diamond-cubic germanium, Al(Ge)–N(Ge) complex, exp. lattice, q = 0, C3v; RPBE; defect bond length d_N-Al from a single-k-point calculation in the 64-site supercell 2.000 Å